First-principles data

Calculations on Sn4Si7C (P3m1) with r²SCAN yield a formation energy of 0.44 eV per atom.

With LAK, we obtain for MoWB4 (R3m) (remark: doubtful: it includes the strain energy of another functional's geometry) an energy relative to the R-3m order with 14% unlike pairs of -0.467 meV/atom.

With HSE06, we obtain for WO3 (P4/nmm) a calculated band gap of 1.72 eV. In experiments on WO3 (phase not stated), the band gap is 2.6 eV (direct).

Calculations on H4Hg2N2BrCl (Pmm2) (+2.4% equibiaxial strain in (001)) with HSE06 yield a volume of 16.8 Å³ per atom.

Calculations on iron antimonate (I41md) (ferromagnetic configuration) with r²SCAN (remark: doubtful) yield a largest spin moment on one atom of 2.831 μB.

Calculations on AgInSeTe (R3m) ((0001) plane strained biaxially by +2.4%, remaining dimensions unchanged) with WC yield a density of states within about 0.2 eV of the Fermi level of 0.295 states/eV per atom.

Calculations on Sn2Zn5S7 (R3m) with r²SCAN yield a density of 4.166 g/cm³, a mean distance to the nearest neighbour of 2.400 Å, a lattice constant a of 3.824 Å, a lattice constant c of 74.47 Å and a mean distance from the Sn site to its 4 nearest neighbours of 2.788 Å.

Calculations on BeFeSi (I4mm) with WC yield a volume of 9.6 Å³ per atom.